{"formula": "Y4Al2O9", "sg": "P21/c", "xc": "r²SCAN", "mean Bader charge (Y) [e]": 2.26, "mean Bader charge (Al) [e]": 2.55, "mean Bader charge (O) [e]": -1.57}
{"formula": "A-site-ordered perovskite TmCu3Mn4O12", "xc": "r²SCAN+U", "volume [Å³/atom]": 9.5}
{"formula": "CaRuO4", "sg": "No. 60", "xc": "r²SCAN", "field gradient Vzz (Ca) [×10²¹ V/m²]": -0.98, "field gradient's asymmetry (Ca)": 0.62, "quadrupole coupling size (Ca) [MHz]": 0.963, "highest NQR line (Ca) [MHz]": 0.198, "field gradient Vzz (Ru) [×10²¹ V/m²]": 8.24, "field gradient's asymmetry (Ru)": 0.48}
{"formula": "ZrCr5P3", "sg": "No. 11", "xc": "r²SCAN", "elastic constant (C46) [GPa]": 4.0}
{"formula": "Ca3LaCo8P8", "sg": "No. 123", "xc": "r²SCAN", "field gradient Vzz (La) [×10²¹ V/m²]": -3.00, "field gradient's asymmetry (La)": 0.00, "quadrupole coupling size (La) [MHz]": 14.9, "highest NQR line (La) [MHz]": 3.20}
{"formula": "ScTi2O5", "sg": "Cc", "xc": "r²SCAN+U", "mean Bader charge (Sc) [e]": 2.11, "mean Bader charge (Ti) [e]": 2.22, "mean Bader charge (O) [e]": -1.31}
{"formula": "VO2", "sg": "Pbca", "xc": "r²SCAN+U shifted to the HSE06 gap", "refractive index at long wavelengths": 2.65, "electronic permittivity": 7.00, "refractive index at 589 nm": 3.14, "birefringence at long wavelengths": 0.330, "birefringence at 589 nm": 0.535, "onset of direct absorption at 1 per μm [eV]": 2.13, "experimental value": "VO2 (P21/c): refractive index = 2.76 (at 3400 nm), electronic permittivity = 9.7"}
{"formula": "FeAlTiO5", "sg": "No. 36", "xc": "r²SCAN+U", "electron effective mass [m_e]": 6.40}